DFT results

CuMnO$_6$Rh in C2/c; r2SCAN+U; copper electric field gradient (V$_{zz}$) -17.3 ×10²¹ V/m²; electric field gradient asymmetry η at the copper nucleus 0.10; Cu NQCC (absolute value) 92.0 MHz; highest Cu NQR frequency 46.1 MHz; manganese electric field gradient (V$_{zz}$) 2.15 ×10²¹ V/m²; electric field gradient asymmetry η at the manganese nucleus 0.15